DFT (LDA) gives cubic PdTl2Cl6 (Fm-3m, no. 225) an electron effective mass of 0.58 m_e.